{"compound": "diffusion of the interstitial N along the coincidence interface of Si-terminated NiSi2(111) with Ti-terminated TiN(111)", "system": "7:12 heterointerface supercell, azimuthal angle 10.9°, misfit strain of -2.8% and -2.8% accommodated in TiN", "method": "DFT (r2SCAN)", "remark": "this method missed its lab check; an idealized interface", "defect formation energy at the boundary minus that of the same defect in bulk NiSi2 [eV]": -2.28}